Simulation summary

Compound	Space group	Functional	Result
CdZnSi2As4	I-4	r2SCAN	average Bader volume of Cd 22.0 Å³; average Bader volume of Zn 16.1 Å³; average Bader volume of Si 13.7 Å³; average Bader volume of As 29.0 Å³
BiCu2O4	I41/a	r2SCAN	E(VB) − E(VB−1) in the spin channel of the valence-band maximum 0.30 eV
Au2BrCs6I3	C2/m	r²SCAN+rVV10	calculated minimum direct energy gap 3.65 eV; calculated band gap with SOC 3.54 eV
In3Ir2Mg3Rh	P-62m	r2SCAN	heat of formation -0.4 eV/atom
Cs2N6O18Th	P21/c	r2SCAN	nearest-neighbour N–O distance 1.21 Å; nearest-neighbour Th–O distance 2.55 Å; nearest-neighbour Cs–O distance 3.15 Å
CuPt-type GaInP2	-	r2SCAN	electron effective mass for density of states calculations 0.12 m_e; electron effective density of states (Nc) at room temperature 1e+18 cm⁻³; energy difference between the first and second conduction bands 0.99 eV; hole effective mass m_p* 0.40 m_e; m_dh* 1.0 m_e; valence band effective density of states N_v at room temperature 2.6e+19 cm⁻³
Mo2O13P3	P21/c	r²SCAN+U	heat of formation -2.2 eV/atom
NbRh2V	P4/mmm	r2SCAN	real part of the dielectric function at 633 nm 4.1; optical dielectric constant (imaginary part, 633 nm) 33
BaVO3	Pm-3m	r²SCAN+U	partial DOS of Ba 5d states at E_F per eV and Ba atom 0.029; partial DOS of V 3d states at E_F per eV and V atom 1.04; partial DOS of O 2p states at E_F per eV and O atom 0.13
CrInTi2	P4/mmm	r2SCAN	intensity reflection coefficient at 450 nm 54 %; intensity reflection coefficient at 550 nm 55 %; intensity reflection coefficient at 633 nm 52 %; intensity reflection coefficient at 650 nm 51 %
FeLaO4	P-1	r²SCAN+U	average partial charge on lanthanum by Bader partitioning 2.21 e; average partial charge on iron by Bader partitioning 1.65 e; average partial charge on oxygen by Bader partitioning -0.97 e
CsF6Na2Tl	R3	r2SCAN	Cs 5p PDOS per atom integrated over occupied states 5.9; occupied Cs 5p band centre relative to the VBM -4.27 eV; Tl 6s PDOS per atom integrated over occupied states 0.7; occupied Tl 6s band centre relative to the VBM -4.10 eV; Tl 6p PDOS per atom integrated over occupied states 0.5; occupied Tl 6p band centre relative to the VBM -1.96 eV
Au5Ge3La2	Ibam	r2SCAN	La 5d PDOS per atom integrated over occupied states 2.1; La 5d-band center vs. E_F (occupied states) -2.58 eV; La 4f PDOS per atom integrated over occupied states 0.2; La 4f-band center vs. E_F (occupied states) -2.01 eV; Au 5d PDOS per atom integrated over occupied states 9.6; Au 5d-band center vs. E_F (occupied states) -5.00 eV
CsK2IrO4	I4/mmm	r²SCAN shifted to the HSE06 gap	ordinary index n_o at 589 nm (E ⊥ c) 2.29; refractive index at 589 nm for light polarized along c 1.73
K2NaCa2TiSi7O19(OH)	P-1	r2SCAN	effective mass of holes in the a direction 8.6 m_e
CsNaBaBr4	P21/m	r²SCAN+rVV10	nearest-neighbour Na–Br distance 2.69 Å; nearest-neighbour Ba–Br distance 3.24 Å; nearest-neighbour Cs–Br distance 3.49 Å